Calculated properties

At the rev-vdW-DF2 level, the splitting of surface-bound CH$_3$CH(CH$_3$)OH into surface-bound CH$_3$CH(CH$_3$)O and one hydrogen adatom on ruthenium (0001) precovered with methylcyclopentadienyl at an areal density of 1.9 nm⁻² (slab cell with a surface area of 1.59 nm²) shows a length of the breaking O-H bond in the transition state of 1.41 Å, an abs(ν$_{imag}$) at the TS, rigid slab of 1082 1/cm, a q$_{Bader}$(ads) at the TS of -0.40 e and a zero-point energy correction to the forward activation energy of -0.23 eV.
At the rev-vdW-DF2 level, CH$_3$CH(CH$_3$)OH* → CH$_3$CH(CH$_3$)O* + H* on Cp-precovered Rh(111) (1.9 Cp/nm²) (slab cell with a surface area of 1.57 nm²) shows a length of the breaking O-H bond in the transition state of 1.51 Å, an abs(ν$_{imag}$) at the TS, rigid slab of 627 1/cm, a q$_{Bader}$(ads) at the TS of -0.31 e and a zero-point energy correction to the forward activation energy of -0.23 eV.